First-principles data

When aniline adsorbed on amorphous SiO2 with 4.1 Si-CH3 per nm² (adsorbed as the whole molecule, 0.69 per square nanometre) is calculated with r2SCAN+rVV10 (remark: one small patch, and a learned potential made the glass), the distortion energy of the surface on adsorption is 0.03 eV, the adsorbate strain energy (distortion/interaction analysis) is 0.01 eV, the adsorbate-surface interaction energy relative to the deformed fragments is -0.87 eV and the E_ads,nl (nonlocal dispersion part of the adsorption energy) is -0.50 eV.
We ran r2SCAN+rVV10 on AlMe2Cl adsorbed on bare α-Al2O3(0001) (adsorbed as the whole molecule, 0.73 per square nanometre) and found that its distortion energy of the surface on adsorption is 2.24 eV, its adsorbate strain energy (distortion/interaction analysis) is 3.43 eV, its adsorbate-surface interaction energy relative to the deformed fragments is -10.13 eV and its E_ads,nl (nonlocal dispersion part of the adsorption energy) is -0.45 eV.